DFT results

Within r2SCAN+rVV10, orthorhombic ordered TlSe0.5S0.5 [Fmmm] is found to have a density ρ of 7.96 g cm⁻³, an energy relative to competing phases of 4 meV atom⁻¹ and a cohesion energy of 2.97 eV per atom. Within r2SCAN, cubic RhSn2 [Fm-3m] is found to have a density ρ of 8.82 g cm⁻³, an energy relative to competing phases of -37 meV atom⁻¹, a cohesion energy of 4.36 eV per atom and a N(E_F) of 0.38 per eV per atom. In experiments on RhSn2 (CoGe2 type), the density is 9.39 g/cm³ (low-temperature form).